Simulation summary

DFT (PBEsol) run on Cu (space group Fm-3m, #225), solute element W at the (100)-oriented free surface, substitutional W on a top-layer Cu site at the step foot of unreconstructed vicinal (9 -1 1), 11.4 Å wide terraces, one W every 7.6 Å along the [011] step direction (remark: converged only to about 0.04 eV) finished: change in the work function from the clean surface's = 0.11 eV